C<sub>18</sub>H<sub>14</sub>MnN<sub>8</sub>O<sub>4</sub> (P-1); r2SCAN+rVV10; density-of-states mass of conduction electrons: 2.8 m0; N<sub>C</sub> (300 K): 1.2e+20 per cm³; energy of the next same-spin conduction band above the lowest conduction band: 0.21 eV; E<sub>CBM</sub>(opposite spin) − E<sub>CBM</sub>: 0.24 eV; valence band DOS mass: 11 m0; effective DOS N<sub>v</sub> (T = 300 K): 9.3e+20 per cm³